Simulation summary

compound  symmetry  functional  atomic volume [A^3/atom]
Al3 Pd1 Rh2 Zr3  P$\bar{6}$2m  MS-PBEl  17
Mg2SnSiAs4  I-4  r2SCAN  25